DFT results

r2SCAN predicts that monoclinic F8H2IrNa2 in C2/m has a hole mass (at 3° from c) of 8.8 m_e and a hole mass (along b) of 34 m_e.
r²SCAN+rVV10 predicts that triclinic C12H16BN6NaS3 in P-1 has a hole mass (along b) of 1.3 m_e.
r²SCAN+U predicts that monoclinic MnO6TeY in C2/c has a hole mass (at 3° from a) of 5.7 m_e.
r²SCAN+U+rVV10 predicts that monoclinic Cl8Fe2Ir in Cm has a hole mass (along b) of 23 m_e and a hole mass (along c) of 24 m_e.
r²SCAN+rVV10 gives triclinic C16H15N3O4 in P-1 a hole mass (at 27° from [1−1−1]) of 12 m_e, a hole mass (at 19° from [110]) of 13 m_e and a hole mass (at 16° from [101]) of 41 m_e.
r2SCAN predicts that orthorhombic LiMnS4Sn in Imma has a hole mass (along c) of 0.74 m_e, a hole mass (along a) of 1.5 m_e and a hole mass (along b) of 3.0 m_e.
r2SCAN predicts that rhombohedral CaLa2O6Zr in R3 has a hole mass (in the ab plane) of 2.5 m_e and a hole mass (along c) of 16 m_e.
r2SCAN gives protoenstatite (MgO3Si) a hole mass (along c) of 2.1 m_e, a hole mass (along a) of 8.2 m_e and a hole mass (along b) of 20 m_e.
r²SCAN+rVV10 gives trigonal BiBr6MgTl in P-31c a hole mass (in the ab plane) of 1.2 m_e and a hole mass (along c) of 1.1 m_e.
r2SCAN predicts that monoclinic La2O6PtSr in P2_1/c has a hole mass (at 15° from c) of 2.9 m_e, a hole mass (along b) of 3.1 m_e and a hole mass (at 15° from the normal to the bc plane) of 3.8 m_e.
r2SCAN gives monoclinic CuNb2O6 in C2 a hole mass (normal to the ab plane) of 4.4 m_e and a hole mass (along b) of 11 m_e.
r²SCAN+rVV10 gives monoclinic BiCl in C2/m a hole mass (at 13° from a) of 0.21 m_e, a hole mass (along b) of 0.91 m_e and a hole mass (at 13° from the normal to the ab plane) of 1.0 m_e.
r²SCAN+rVV10 gives monoclinic C6H4BrClO in P2_1/c a hole mass (along b) of 2.1 m_e, a hole mass (at 8° from c) of 4.3 m_e and a hole mass (at 8° from the normal to the bc plane) of 35 m_e.
r2SCAN predicts that monoclinic Ba3O16PbS4 in Pm has a hole mass (along b) of 13 m_e, a hole mass (at 17° from the normal to the bc plane) of 17 m_e and a hole mass (at 17° from c) of 35 m_e.
r²SCAN+rVV10 predicts that CdTc2O8 in P-3m1 has a hole mass (in the ab plane) of 3.7 m_e and a hole mass (along c) of 5.2 m_e.
r²SCAN+rVV10 gives Rb4KTl3Br8 in R-3m a hole mass (in the ab plane) of 3.9 m_e and a hole mass (along c) of 5.0 m_e.
r2SCAN predicts that LaAcNb2O8 in I-4 has a hole mass (in the ab plane) of 2.6 m_e and a hole mass (along c) of 6.6 m_e.
r²SCAN+rVV10 predicts that monoclinic C3H6Br2Cu2N6 in P2_1/m has a hole mass (along b) of 6.3 m_e and a hole mass (along a) of 9.8 m_e.
r2SCAN predicts that RbH2PO4 in I-42d has a hole mass (in the ab plane) of 16 m_e and a hole mass (along c) of 11 m_e.
r²SCAN+rVV10 predicts that Ga2SiTe in I-42d has a hole mass (in the ab plane) of 0.30 m_e and a hole mass (along c) of 0.38 m_e.
r2SCAN predicts that triclinic Li2La3CmSb2O12 in P1 has a hole mass (at 19° from the normal to the ac plane) of 6.9 m_e, a hole mass (at 20° from [10−1]) of 28 m_e and a hole mass (at 12° from [101]) of 31 m_e.
r2SCAN gives orthorhombic Ac2HLiS3 in Immm a hole mass (along b) of 0.38 m_e and a hole mass (along a) of 0.47 m_e.
r²SCAN+rVV10 gives alpha-H2O4U a hole mass (along c) of 1.4 m_e, a hole mass (along a) of 2.5 m_e and a hole mass (along b) of 4.1 m_e.
r²SCAN+rVV10 gives orthorhombic AsGa3Te3 in Pmn2_1 a hole mass (along a) of 0.21 m_e and a hole mass (along c) of 0.95 m_e.
r2SCAN gives orthorhombic AgSScSe2Sr in Cmcm a hole mass (along a) of 0.31 m_e, a hole mass (along b) of 1.1 m_e and a hole mass (along c) of 1.3 m_e.
r2SCAN gives monoclinic InO6Rb3Y2 in C2/m a hole mass (at 16° from [101]) of 3.4 m_e, a hole mass (along b) of 4.4 m_e and a hole mass (at 8° from [10−1]) of 4.5 m_e.
r2SCAN gives tetragonal F8Na2SrZr in I-4 a hole mass (in the ab plane) of 25 m_e and a hole mass (along c) of 7.8 m_e.
r2SCAN predicts that tetragonal CuGdOSe in P4/nmm has a hole mass (in the ab plane) of 0.63 m_e and a hole mass (along c) of 3.1 m_e.
r²SCAN+rVV10 predicts that monoclinic As2CuF8 in C2/m has a hole mass (at 22° from [101]) of 4.0 m_e and a hole mass (along b) of 12 m_e.
r2SCAN gives orthorhombic Ba2LiSi3 in Fddd a hole mass (along b) of 1.6 m_e, a hole mass (along c) of 2.0 m_e and a hole mass (along a) of 3.2 m_e.
r2SCAN gives triclinic As4Bi6CaO20 in P-1 a hole mass (at 14° from [101]) of 3.9 m_e, a hole mass (at 11° from [110]) of 7.4 m_e and a hole mass (at 10° from [1−1−1]) of 13 m_e.
r²SCAN+rVV10 predicts that orthorhombic InMnS3Y in Pnma has a hole mass (along a) of 0.89 m_e, a hole mass (along b) of 1.0 m_e and a hole mass (along c) of 1.7 m_e.